Within r2SCAN, a neutral Sn vacancy in a sheet of PdSnSe4 (36-atom supercell) is found to have an E_vac − E_VBM of 5.59 eV.